crystal; space group; case; experimental value; theory; remark; result
FeCu4Al5; P4/mmm; (101) surface, 8.6 Å film; -; DFT (PBEsol); doubtful; "mean distance to the nearest neighbour 2.475 Å; distance between the film's outermost nuclei 7.757 Å; shortest distance between two atoms 2.383 Å"
sodium tetrathiophosphate; -; (001)-oriented film, ~14 Å thick, indexed on the ordered crystal's axes, outermost S replaced by Se; -; DFT (PBEsol); -; ionization potential 5.78 eV
3C-aluminium nitride; -; In incorporated on the Al sublattice (In_Al), sublattice concentration 1/27; undoped AlN (zincblende, F-43m): band gap = 5.34 eV; HSE03; -; "calculated widest gap near the Fermi level 4.175 eV; calculated gap between filled and empty levels 4.175 eV"
monoclinic trimanganese diphosphide; C2/m, monoclinic; neutral Mn vacancy (V_Mn) (11-fold site), periodic cell with 30 atoms; -; DFT (PBE); -; "mean outward shift of the defect site's first shell of neighbours -0.012 Å; largest shift of a host atom 0.213 Å"
Bi3SbSe3Te3; Cm; -; -; DFT (LDA); doubtful: it includes the strain energy of another functional's geometry; formation energy -0.23 eV/atom
TaMoS2Se2; P3m1; I substituting for S (next to 3 Ta), 1 in 8; -; DFT (LDA); -; density of states within about 0.4 eV of the Fermi level 0.264 states/eV per atom
rhombohedral PtTe; R-3m, rhombohedral; two-dimensional crystal, 2-layer stack; -; DFT (r2SCAN); -; density of states within about 0.2 eV of the Fermi level 0.437 states/eV per atom
rhombohedral Os2MgLiO6; R32, rhombohedral; -; -; DFT (PBE); -; formation energy -1.41 eV/atom